First-principles data

[PET-OMAD-S (machine-learned potential)] Ti2NbAl5 (space group Pmmm): K_0 = 113 GPa
[PBEsol] AsBi3Cd4K2Na2 (space group I4mm, no. 107): K_0 = 24 GPa
[PET-OMAD-S (machine-learned potential)] C6Hf2Ta3V (space group P3m1, no. 156): K_0 = 280 GPa
[HISS] Al3GaP2AsSb (space group Pmm2): K_0 = 81 GPa
[PET-MAD-S 1.6 (machine-learned potential)] CN2NbTa2 (space group Cm, no. 8): K_0 = 268 GPa
[SevenNet-l3i5 (machine-learned potential)] Be3CdSeTe3 (space group R3m, no. 160): K_0 = 44 GPa
[PBEsol] Au3Ca6Pd2Sb (space group Immm, no. 71): K_0 = 56 GPa
[EAM (force field)] Ag2CuTa4 (space group Cmmm, no. 65): K_0 = 152 GPa
[PBEsol] LuO6Sc3 (space group R3, no. 146): K_0 = 178 GPa
[PET-OMat-S (machine-learned potential)] Au4ScY3 (space group P4/mmm, no. 123): K_0 = 86 GPa
[PBEsol] AlLa2Zn3 (space group Cm, no. 8): K_0 = 55 GPa
[PET-OMAD-S (machine-learned potential)] CdCu2GeS4 (space group I-42m, no. 121): K_0 = 77 GPa
[PBEsol] Al2CaTe4 (space group I422, no. 97): K_0 = 31 GPa
[PBEsol] BiNaO6Zr2 (space group R3, no. 146): K_0 = 115 GPa
[PET-OMat-S (machine-learned potential)] CIn2O (space group P-4m2, no. 115): K_0 = 96 GPa
[EAM (force field)] Ta5Mo (space group P-3m1): K_0 = 203 GPa
[PET-MAD-S 1.6 (machine-learned potential)] Cd2Ge2AsP3 (space group C2): K_0 = 68 GPa
[Stillinger-Weber (force field)] HgZn4S5 (space group I-4): K_0 = 83 GPa
[HSE06] MgNiPdSc (space group F-43m, no. 216): K_0 = 105 GPa
[HSE06+D3(BJ)] F8MgO2V2 (space group C2/m, no. 12): K_0 = 24 GPa
[r2SCAN] In2Ru (space group Fddd, no. 70): K_0 = 130 GPa
[PBEsol] Ba2PbSSe3Sn (space group Pm, no. 6): K_0 = 42 GPa
[PBEsol] Mo7Rh (space group P4/mmm): K_0 = 277 GPa
[PBEsol] In2MgO6Zn2 (space group R3m, no. 160): K_0 = 139 GPa
[PBEsol] Cd5Se3Te3Zn (space group P3m1, no. 156): K_0 = 47 GPa
[SevenNet-0+D3(BJ) (machine-learned potential)] HgIn4Sb4S (space group R3m): K_0 = 40 GPa
[HSE06] MoN3Ta2 (space group P-62c, no. 190): K_0 = 329 GPa
[HSE06] Al2In3Ta3 (space group P-62m, no. 189): K_0 = 131 GPa
[PBEsol] As5Mo6P (space group P-62m, no. 189): K_0 = 207 GPa
[PBEsol] Au2Cd2MgY (space group P-3m1, no. 164): K_0 = 84 GPa
[MACE-MPA-0 (machine-learned potential)] TaAgNiCu (space group I-4m2): K_0 = 170 GPa
[PET-OMAD-S (machine-learned potential)] GaInTe4Zn (space group I-4, no. 82): K_0 = 36 GPa